ZnSnSeTe (space group #186), ultrathin sheet, layer number N = 1
functional: sX-LDA
remark: doubtful
electron affinity: 4.92 eV

AsS2 (space group C2), sheet, 3 layers
functional: r2SCAN+D3(BJ)-ATM
electron affinity: 3.66 eV